Calculated properties

Within SCAN+rVV10, Zr₆TiMn (P-6m2) is found to have a magnetic moment per atom of 0.6 μB/atom.
Within r2SCAN meta-GGA, AlScCu₂Se₄ (I-42m) is found to have a volume of 23 Å^3/atom.
Within PET-OMat-S (machine-learned potential), NbTi₃C₂N₂ (R3m) is found to have a bulk modulus B_0 of 260 GPa.
C₄H₆N₄O₃S₂ (P-1) was studied in r²SCAN+D3(BJ) (remark: doubtful), where its reciprocal of the direction-averaged inverse hole effective mass equals 6.069 m_0.
AuNa₃S₂ (R32) was studied in HSE06 hybrid DFT, where its E_f equals -0.8 eV per atom.
purple plague (Al₂Au) was studied in DFT-LDA, where its D(E) averaged from about 0.2 eV below to about 0.2 eV above E_F equals 0.305 states/eV per atom and its average electron speed at the Fermi level equals 10.89 10⁵ m/s.
Be₃MgSe₄ (P-43m) (-1.5% biaxial strain in the (001) plane) was studied in HSE06 hybrid DFT, where its theoretical bandgap energy equals 3.5 eV.
BaF2 (P63/mmc) (at 8 GPa) was studied in HSE06 hybrid DFT, where its theoretical lowest direct band-gap energy E_dir equals 8.056 eV, its reciprocal of the direction-averaged inverse hole effective mass equals 2.037 m_0 and its median photon energy hν for optical transitions equals 15.55 eV. In the lab, BaF2 (fluorite, Fm-3m) at ambient pressure shows a smallest direct gap of 11.0 eV (single crystal, Γ15-Γ1 interband transition, above exciton peak, reflection spectra).
C₃H₁₂GaN (R3m) (at 6 GPa) was studied in r²SCAN+D3(BJ) (remark: doubtful), where its m_e* equals 1.59 m_0.
CdAgSeF (P4/nmm) was studied in PET-MAD-S 1.6 (machine-learned potential) (remark: without LO-TO splitting), where its highest optical phonon frequency at Γ equals 303 cm⁻¹.
ULi₆O₆ (R-3m) (+1% biaxial strain in the (0001) plane) was studied in TASK (remark: doubtful), where its reciprocal of the direction-averaged inverse hole effective mass equals 2.482 m_0.
Within PET-MAD-S 1.6 (machine-learned potential), InCdRbI₄Br₂ (C2) is found to have a volume of 42 Å^3/atom.
Within HSE03, Sn₂HgZnCu₄Se₆Te₂ (Cm) (+3% uniaxial strain along [010], other dimensions held) is found to have a theoretical bandgap energy of 0.2 eV.
Within PBE0-1/3, Ir₈Te₅S₇ (P1) (+1.2% biaxial strain in the (001) plane) is found to have a theoretical lowest direct band-gap energy E_dir of 1.674 eV and a median photon energy hν for optical transitions of 4.471 eV.
Within r²SCAN+D3(BJ), Sn₄HfSe₁₀ (P-3m1) (-4.5% uniaxial strain along [1-100], other dimensions held) is found to have a strain-induced change in total energy of 20.98 meV per atom and a uniaxial tensile stress (negative in compression) of -5.890 GPa.
Within optB88-vdW, TiMnTe4 (C2/m) is found to have a D(E) averaged from about 0.2 eV below to about 0.2 eV above E_F of 0.456 states/eV per atom, a DOS spin polarization near E_F of 56.10 % and a largest local magnetic moment (spin contribution) of 3.308 Bohr magnetons.
Within HSE06 hybrid DFT, MoN (Pnma) is found to have a D(E) averaged from about 0.2 eV below to about 0.2 eV above E_F of 0.247 states/eV per atom.
Within HSE12s, C₂H₁₂Ga₂N₂ (P2₁/c) (at 2 GPa) is found to have a theoretical bandgap energy of 6.0 eV.
Fe2CoGe (F-43m) (+1% uniaxial strain along [001]) was studied in r2SCAN meta-GGA (remark: doubtful: the reference from which the result counts may be unsound), where its strain-induced change in total energy equals -0.721 meV per atom.
stannite-type ZnCu₂GeTe₄ was studied in r2SCAN meta-GGA, where its cell parameter a equals 6.025 angstrom, its length of lattice vector c equals 11.99 angstrom, its density equals 5.919 g/cc, its ⟨d_NN⟩ equals 2.580 angstrom, its d_min(Cu–first shell) equals 2.554 angstrom and its longest Cu bond length in the first coordination shell equals 2.554 angstrom. In the lab, ZnCu2GeTe4 (I-42m) shows a = 5.999 Å (reported as stannite, Cu/Zn disorder likely, X-ray diffraction) and a density of 6.067 g/cm³ (stannite, 300 K, X-ray).
Ga₆Co₅V (Immm) (+2% biaxial strain in the (010) plane) was studied in GGA-PBEsol (remark: doubtful), where its strain-induced change in total energy equals 5.030 meV per atom.
ZnBaO₂ (P3₁21) (-0.8% biaxial strain in the (10-10) plane) was studied in DSH, where its theoretical bandgap energy equals 5.2 eV.
SnAlMn (P4/nmm) (spins up-down-up-down) was studied in r2SCAN meta-GGA, where its magnetic moment per atom equals 0.0 μB/atom.
GaBr2 (C2/m) (at 6 GPa) was studied in LAK, where its m_e* equals 0.36 m_0.